Computed values

Within DFT-LDA, ordered In0.75Al0.25P0.5Sb0.25As0.25 in Cm, monoclinic is found to have a polycrystalline shear wave velocity of 2.501 km s⁻¹ and a Debye temperature from elastic constants of 279.6 K.
Within PET-OMAD-S (machine-learned potential), ordered GaAlSTe1.5Se0.5 in P1, triclinic is found to have a polycrystalline shear wave velocity of 2.004 km s⁻¹ and a Debye temperature from elastic constants of 220.0 K.
Within MACE-MPA-0 (machine-learned potential), NiCu3Ag3Zn in Amm2 is found to have a polycrystalline shear wave velocity of 1.916 km s⁻¹ and a Debye temperature from elastic constants of 263.6 K.
ordered Cd0.75Zn0.25S0.75Se0.25 in Cm, monoclinic was studied in GGA-PBEsol, where its polycrystalline shear wave velocity equals 1.965 km s⁻¹ and its Debye temperature from elastic constants equals 228.1 K.
Within MACE-MPA-0 (machine-learned potential), ordered Zn0.5Hg0.5Ba2CuO4 in I4/mmm, tetragonal is found to have a polycrystalline shear wave velocity of 2.011 km s⁻¹ and a Debye temperature from elastic constants of 253.8 K.
intermetallic Fe3Pt2Pd in P4/mmm, tetragonal was studied in GGA-PBEsol, where its polycrystalline shear wave velocity equals 2.763 km s⁻¹ and its Debye temperature from elastic constants equals 387.1 K.
molybdenum cobalt nickel silicide (Mo2CoNi2Si4) in Imm2, orthorhombic was studied in GGA-PBEsol, where its polycrystalline shear wave velocity equals 3.261 km s⁻¹ and its Debye temperature from elastic constants equals 455.4 K.
Within HSE06 hybrid DFT, palladium platinum silicide (PdPtSi2) in Pmn2_1, orthorhombic is found to have a polycrystalline shear wave velocity of 2.806 km s⁻¹ and a Debye temperature from elastic constants of 380.8 K.
YLuBiSbO8 in C2, monoclinic was studied in r2SCAN meta-GGA, where its polycrystalline shear wave velocity equals 2.956 km s⁻¹ and its Debye temperature from elastic constants equals 422.9 K.
ordered Sc2Te2.75Se0.25 in C2, monoclinic was studied in MACE-MPA-0 (machine-learned potential), where its polycrystalline shear wave velocity equals 2.145 km s⁻¹ and its Debye temperature from elastic constants equals 226.3 K.
Within r2SCAN meta-GGA, magnesium beryllium carbide (MgBe7C4) in P-43m, cubic is found to have a polycrystalline shear wave velocity of 7.631 km s⁻¹ and a Debye temperature from elastic constants of 1277 K.
Hf2Zr4CO2 in C2/m was studied in r2SCAN meta-GGA, where its polycrystalline shear wave velocity equals 2.907 km s⁻¹ and its Debye temperature from elastic constants equals 383.9 K.
silver bismuth oxide (Ag3BiO4) in P-43n, cubic was studied in GGA-PBEsol, where its polycrystalline shear wave velocity equals 0.899 km s⁻¹ and its Debye temperature from elastic constants equals 126.7 K.
Within MACE-MPA-0+D3(BJ) (machine-learned potential), Rb4K8SbAsBi2 in Imm2 is found to have a polycrystalline shear wave velocity of 1.327 km s⁻¹ and a Debye temperature from elastic constants of 126.2 K.
ordered Mo0.5W0.5Rh3Al2 in I4/mmm, tetragonal was studied in PET-OMat-S (machine-learned potential), where its polycrystalline shear wave velocity equals 3.525 km s⁻¹ and its Debye temperature from elastic constants equals 485.1 K.
Within GGA-PBEsol, scandium manganese aluminum silicide (Sc3MnAl3Si2) in P-62m, hexagonal (remark: not the ground state) is found to have a polycrystalline shear wave velocity of 4.564 km s⁻¹ and a Debye temperature from elastic constants of 590.5 K.